First-principles data

With r2SCAN, we obtain for Cu2ZnSiTe2Se2 [C2, #5] a Cu RMS displacement per axis at 0 K of 0.052 Å, a Zn RMS displacement per axis at 0 K of 0.050 Å, a Si RMS displacement per axis at 0 K of 0.049 Å, a Te RMS displacement per axis at 0 K of 0.038 Å and a Se RMS displacement per axis at 0 K of 0.042 Å.